At the DD-r²SCANH with spin-orbit coupling level, chalcopyrite MgSnAs₂ shows a bandgap difference (lowest direct − fundamental, DD-r2SCANH) of 0.00 eV. According to DD-r²SCANH with spin-orbit coupling, MgHfN2 (R-3m) has a bandgap difference (lowest direct − fundamental, DD-r2SCANH) of 1.21 eV. According to DD-r²SCANH with spin-orbit coupling, Au2(SeO3)2(SeO4) (Cmc21) has a bandgap difference (lowest direct − fundamental, DD-r2SCANH) of 0.13 eV. According to DD-r²SCANH, fluorite CaF₂ has a bandgap difference (lowest direct − fundamental, DD-r2SCANH) of 0.28 eV. At the DD-r²SCANH level, Al₂CS (#122) shows a bandgap difference (lowest direct − fundamental, DD-r2SCANH) of 0.00 eV. At the DD-r²SCANH with spin-orbit coupling level, Sr-hardystonite (Sr₂ZnSi₂O₇) shows a bandgap difference (lowest direct − fundamental, DD-r2SCANH) of 0.43 eV. At the DD-r²SCANH with spin-orbit coupling level, Cd4ZnTe5 (R3m) shows a bandgap difference (lowest direct − fundamental, DD-r2SCANH) of 0.00 eV. At the DD-r²SCANH with spin-orbit coupling level, CuCdAlS₃ (#20) shows a bandgap difference (lowest direct − fundamental, DD-r2SCANH) of 0.01 eV. At the DD-r²SCANH with spin-orbit coupling level, SrPdTeO₆ (#149) shows a bandgap difference (lowest direct − fundamental, DD-r2SCANH) of 0.04 eV. At the DD-r²SCANH with spin-orbit coupling level, BiTaO4 (I41/amd) shows a bandgap difference (lowest direct − fundamental, DD-r2SCANH) of 0.44 eV. According to DD-r²SCANH with spin-orbit coupling, InGaS₃ (#169) has a bandgap difference (lowest direct − fundamental, DD-r2SCANH) of 0.02 eV. At the DD-r²SCANH with spin-orbit coupling level, K₂MgGeTe₄ (#121) shows a bandgap difference (lowest direct − fundamental, DD-r2SCANH) of 0.22 eV. At the DD-r²SCANH with spin-orbit coupling level, BaZn₂O₃ (#71) shows a bandgap difference (lowest direct − fundamental, DD-r2SCANH) of 0.56 eV. According to DD-r²SCANH with spin-orbit coupling, hexagonal perovskite RbMgH₃ has a bandgap difference (lowest direct − fundamental, DD-r2SCANH) of 0.34 eV. At the DD-r²SCANH with spin-orbit coupling level, Sr2CaTeO6 (P21/c) shows a bandgap difference (lowest direct − fundamental, DD-r2SCANH) of 0.09 eV. According to DD-r²SCANH with spin-orbit coupling, NbO(AsO₄) (#9) has a bandgap difference (lowest direct − fundamental, DD-r2SCANH) of 0.04 eV.